Calculated properties

[DD-RSH-CAM] zircon (O4SiZr), substitutional Pd on the Si site (PdSi): emission width at 300 K (hole capture at charge -2) = 0.72 eV
[DD-RSH-CAM] zincblende SZn (F-43m), Ta in an interstitial position (Ta_{i}) (remark: a lower state may be missing; this method missed its lab check on levels): emission width at 300 K (hole capture at charge +1) = 0.41 eV
[DD-RSH-CAM] CuAu-ordered Ga0.5Al0.5As (P-4m2), substitutional Nb on the Ga site (NbGa), ordered alloy: emission width at 300 K (electron capture at charge +1) = 0.21 eV
[HSE06] orthorhombic HfO2 (Pca21), substitutional Co on the Hf site (CoHf) (remark: this method missed its lab check on levels): emission width at 300 K (electron capture at charge -1) = 0.74 eV
[DD-RSH-CAM] cristobalite-like GeSe2 (I-42d), Mn on Ge's site (remark: this method missed its lab check on levels): emission width at 300 K (electron capture at charge -1) = 0.22 eV
[DD-RSH-CAM] cubic ordered In0.25Al0.75P (P-43m), B in an interstitial position (B_{i}), ordered alloy (remark: a lower state may be missing; a charge may not be stable; this method missed its lab check on levels): emission width at 300 K (hole capture at charge 0) = 0.24 eV
[HSE06] orthorhombic ordered Mg0.5Zn0.5O (Pmc21), substitutional Au on the Mg site (AuMg), ordered alloy: emission width at 300 K (hole capture at charge -1) = 0.55 eV
[HSE06] Ga3AlP4 (P-43m), Ti on Ga's site, an ordered alloy (remark: this method missed its lab check on levels): emission width at 300 K (electron capture at charge +1) = 0.24 eV
[HSE06] fluorite CaF2, substitutional K on the Ca site (KCa) (remark: not checked against measurements): emission width at 300 K (electron capture at charge 0) = 1.09 eV
[DD-RSH-CAM] tetragonal BaO3Ti, Pd in an interstitial position (Pd_{i}) (remark: the perfect host is probably unstable at 0 K; a lower state may be missing; this method missed its lab check on levels): emission width at 300 K (hole capture at charge +1) = 0.78 eV
[HSE06] cubic ordered In0.25Al0.75As (P-43m), substitutional Ru on the In site (RuIn), ordered alloy: emission width at 300 K (electron capture at charge +1) = 0.25 eV
[HSE06] MgZn7Se8 (F-43m), Rh on Mg's site, an ordered alloy: emission width at 300 K (hole capture at charge -1) = 0.29 eV